Calculated properties

According to transition-state theory with Eckart tunneling on ωB97M-V//ωB97X-D3(BJ), the gas-phase protolysis W(CH3)6 + N2H4 → W(NH2NH)(CH3)5 + CH4 (remark: this method missed its lab check on rates) has a log10 of the reaction probability per collision (100 °C, high-pressure limit) of -14.7, a log10 of the reaction probability per collision (200 °C, high-pressure limit) of -13.2, a log10 of the reaction probability per collision (300 °C, high-pressure limit) of -12.1 and a log10 of the reaction probability per collision (400 °C, high-pressure limit) of -11.3.
At the HSE06 ΔSCF on r²SCAN geometries level, an O atom (neighbours In at 2.12 Å (which has 5 O), In at 2.12 Å (4 O), In at 2.16 Å (5 O); 2.52 Å from the defect) at an O vacancy holding one H (charge +1; as H on metal; the missing O was bonded to 4 In; nearest metals In at 2.1 Å, In at 2.1 Å, In at 2.5 Å, In at 2.9 Å and Zn at 3.7 Å) in amorphous In-Ga-Zn oxide (In:Ga:Zn = 10:1:1) (remark: not checked against measurements; a learned potential made the glass; without the cell's charged background, about 0.2 eV higher per unit of positive charge) shows a core-level O 1s binding-energy shift (relative to its element's mean in the defect-free film) of 0.19 eV.